Simulation summary

DFT-r2SCAN gives trigonal MgCoO2 in P3m1 a shear modulus of 48 GPa and a Young's modulus of 130 GPa.

r2SCANh, of the electrons alone, at long wavelengths gives tetragonal LiTaOF4 in P4/n a birefringence of 0.268 and a refractive index of 1.565.

As measured, (NH4)2SiF6 (Fm-3m) has a formation enthalpy of -2681.7 kJ/mol (298 K). rev-vdW-DF2 gives cubic (NH4)2SiF6 a formation energy of -1.65 eV per atom.

AMSET (on HSE06's bands) predicts that In2SbSe2 in C2/m (wavelength: 980, thickness: 1000, diameter: 20, bias: 1, gap: HSE06, bands: hse06) has a mobility of electrons in the photodiode of 323.1 cm²/(V s) and a mobility of holes in the photodiode of 19.1 cm²/(V s).

r2SCAN+U predicts that K2NiF5 in P212121 has a formation energy of -2.56 eV per atom.

r2SCANh predicts that monoclinic ordered ZnI2.5Cl0.5 in C2/c has a formation energy of -0.68 eV per atom.

DFT-r2SCAN gives ScTc2 in I4/mmm a bulk modulus of 185 GPa.

r2SCAN+rVV10, harmonic predicts that orthorhombic KAgSe in Cmcm (element: Ag) has a root-mean-square displacement of Ag along one axis at 298 K by r2SCAN of 0.176 Å.

DFT-HSE06 gives rhombohedral Al4SnGeSb4 in R3m a calculated least direct gap of 0.96 eV.

DFT-HSE06 gives AgAuGaAlTe4 in I-4 a calculated band gap of 1.08 eV.

r2SCAN+rVV10 predicts that hexagonal BaBi in P-62m (remark: without spin-orbit coupling) has a calculated band gap of 0.00 eV.

Boltzmann equation in PET-MAD, on a structure that the potential relaxed and DFT didn't gives YPtAs in F-43m (temperature: 300) a mean lattice thermal conductivity at 300 K by the Boltzmann equation in a learned potential of 1.39 W/(m K), a lattice thermal conductivity in its best direction at 300 K by the Boltzmann equation in a learned potential of 1.39 W/(m K), a lattice thermal conductivity in its worst direction at 300 K by the Boltzmann equation in a learned potential of 1.39 W/(m K), a ratio of the best direction's lattice thermal conductivity to the worst's at 300 K by the Boltzmann equation in a learned potential of 1.00, a mean lattice thermal conductivity with one isotope of each element at 300 K by the Boltzmann equation in a learned potential of 1.39 W/(m K) and a mean width of the phonons, as a share of their frequency, at 300 K by the Boltzmann equation in a learned potential of 5.90 %.